Calculated properties

mercury(II) iodide (Pna21, no. 33)
functional: r2SCAN+rVV10
ρ: 6.26 g/cc
cohesion energy: 1.54 eV per atom
measured: HgI2 (P42/nmc): cohesive energy 91.1 kcal/mol, or 1.32 eV per atom (298 K); HgI2 (α, P42/nmc): density 6.36 g/cm³

ZnBN (P-3m1, no. 164)
functional: r²SCAN
ρ: 4.40 g/cc
energy relative to competing phases: 23 meV per atom
cohesion energy: 5.05 eV per atom
DOS(EF): 0.06 per eV per atom

NiBe (Pm-3m)
functional: r²SCAN
ρ: 6.48 g/cc
energy relative to competing phases: -81 meV per atom
cohesion energy: 4.69 eV per atom
DOS(EF): 0.53 per eV per atom
measured: density 6.25 g/cm³ (B2)

potassium metasilicate (Cmcm, no. 63)
functional: r2SCAN+rVV10
ρ: 2.63 g/cc
energy relative to competing phases: 26 meV per atom
cohesion energy: 5.09 eV per atom
measured: K2SiO3 (phase not stated): density 2.27 g/cm³

Zr5Si3C (P63/mcm, no. 193)
functional: r²SCAN
ρ: 5.89 g/cc
energy relative to competing phases: 27 meV per atom
cohesion energy: 6.49 eV per atom
DOS(EF): 0.57 per eV per atom

monoclinic RbH2PO4 (P21/m)
functional: r2SCAN+rVV10
ρ: 3.01 g/cc
energy relative to competing phases: 11 meV per atom
cohesion energy: 4.54 eV per atom
measured: RbH2PO4 (tetragonal, I-42d): density 2.8 g/cm³ (single crystal, 298 K)

Al2FeTi (P4/mmm, no. 123)
functional: r²SCAN
ρ: 4.63 g/cc
cohesion energy: 4.43 eV per atom
DOS(EF): 1.051 per eV per atom

AcPbTlCl6 (Imm2, no. 44)
functional: r2SCAN+rVV10
ρ: 5.25 g/cc
energy relative to competing phases: 50 meV per atom
cohesion energy: 3.94 eV per atom

BeBaAs2 (I4/mmm, no. 139)
functional: r2SCAN+rVV10
ρ: 5.46 g/cc
energy relative to competing phases: 54 meV per atom
cohesion energy: 3.87 eV per atom
DOS(EF): 0.08 per eV per atom

cadmium tellurite (Pnma, no. 62)
functional: r²SCAN
ρ: 6.68 g/cc
energy relative to competing phases: 16 meV per atom
cohesion energy: 3.60 eV per atom
measured: CdTeO3 (cubic): density 5.99 g/cm³

PdIrLu2 (Fm-3m, no. 225)
functional: PBEsol
ρ: 14.38 g/cc
DOS(EF): 0.42 per eV per atom

AlMgSi (Cmcm, no. 63)
functional: r²SCAN
ρ: 2.45 g/cc
energy relative to competing phases: 149 meV per atom
cohesion energy: 3.28 eV per atom
DOS(EF): 0.37 per eV per atom

Hf4Zr4N (P-3m1)
functional: r²SCAN
ρ: 9.83 g/cc
energy relative to competing phases: 52 meV per atom
cohesion energy: 6.32 eV per atom
DOS(EF): 0.73 per eV per atom

Ru3Zr3As2Te (P-62m, no. 189)
functional: r²SCAN
ρ: 9.14 g/cc
cohesion energy: 5.69 eV per atom
DOS(EF): 0.338 per eV per atom

BaGe2I4 (P-3m1)
functional: r2SCAN+rVV10
ρ: 4.59 g/cc
energy relative to competing phases: 174 meV per atom
cohesion energy: 3.16 eV per atom
DOS(EF): 0.06 per eV per atom

Ca3GeSe4 (R3m)
functional: r2SCAN+rVV10
ρ: 4.13 g/cc
energy relative to competing phases: 16 meV per atom
cohesion energy: 4.49 eV per atom

TaCu3Se3S (R3m, no. 160)
functional: PBE
ρ: 5.79 g/cc
energy relative to competing phases: -1 meV per atom
cohesion energy: 4.25 eV per atom

Sc2Li4Si2O9 (P1, no. 1)
functional: r²SCAN
ρ: 2.56 g/cc
energy relative to competing phases: 128 meV per atom
cohesion energy: 5.83 eV per atom

ammonia gallane (R3m, no. 160)
functional: r2SCAN+rVV10
ρ: 1.95 g/cc
energy relative to competing phases: 9 meV per atom
cohesion energy: 2.91 eV per atom

Ni2LaH4 (Cmmm, no. 65)
functional: r²SCAN
ρ: 5.81 g/cc
energy relative to competing phases: 113 meV per atom
cohesion energy: 3.59 eV per atom
DOS(EF): 0.25 per eV per atom

Mg2SiTe4 (I-4)
functional: r2SCAN+rVV10
ρ: 4.33 g/cc
energy relative to competing phases: 38 meV per atom
cohesion energy: 3.22 eV per atom

TaCs3S4 (I-43m, no. 217)
functional: r2SCAN+rVV10
ρ: 4.06 g/cc
energy relative to competing phases: 69 meV per atom
cohesion energy: 4.35 eV per atom

TiMgLi2O3 (R3m, no. 160)
functional: r²SCAN
ρ: 3.59 g/cc
energy relative to competing phases: 150 meV per atom
cohesion energy: 4.96 eV per atom

magnesium sulphide (Cmmm, no. 65)
functional: r2SCAN+rVV10
ρ: 2.51 g/cc
cohesion energy: 4.08 eV per atom
measured: MgS (Fm-3m): density 2.68 g/cm³ (pycnometry), cohesive energy 4 eV per atom (from formation heats)

Mn2FeCoNi (Cmcm)
functional: r²SCAN
ρ: 7.60 g/cc
cohesion energy: 4.26 eV per atom
DOS(EF): 0.57 per eV per atom

WTiSb2O8 (P1, no. 1)
functional: r2SCAN+rVV10
ρ: 6.50 g/cc
energy relative to competing phases: 9 meV per atom
cohesion energy: 5.72 eV per atom

huntite-type yttrium gallium borate (R32, no. 155)
functional: r²SCAN
ρ: 4.61 g/cc
energy relative to competing phases: 4 meV per atom
cohesion energy: 6.14 eV per atom

SrPt2Sn2 (C2/m)
functional: r²SCAN
ρ: 9.90 g/cc
energy relative to competing phases: 57 meV per atom
cohesion energy: 4.74 eV per atom
DOS(EF): 0.42 per eV per atom

BeLaSi (P63/mmc, no. 194)
functional: PBE
ρ: 4.79 g/cc
energy relative to competing phases: -33 meV per atom
cohesion energy: 4.73 eV per atom
DOS(EF): 0.76 per eV per atom

BaGeTeS (Pmn21, no. 31)
functional: r²SCAN
ρ: 5.05 g/cc
energy relative to competing phases: 165 meV per atom
cohesion energy: 3.95 eV per atom

YHI (R-3m)
functional: r2SCAN+rVV10
ρ: 5.18 g/cc
cohesion energy: 3.91 eV per atom
DOS(EF): 0.113 per eV per atom

AlLa3Cl2 (P4/mmm, no. 123)
functional: r2SCAN+rVV10
ρ: 4.00 g/cc
cohesion energy: 4.40 eV per atom
DOS(EF): 0.491 per eV per atom